Computed values

1. cubic perovskite EuLiH₃: the free ion's multiplets free f ion's effective moment at 300 K 7.9 μB
2. Al₄Pt₄Ce in P4/nmm, #129: the free ion's multiplets free f ion's effective moment at 300 K 2.6 μB